Calculated properties

formula; symmetry; functional; real relative permittivity (n² − k²) at 633 nm; imaginary relative permittivity (2nk) at 633 nm
YPd6Zn; P4/mmm; DFT-r2SCAN; 4.5; 17
Mg4InSn5; P4/mmm; DFT-r2SCAN; -23; 27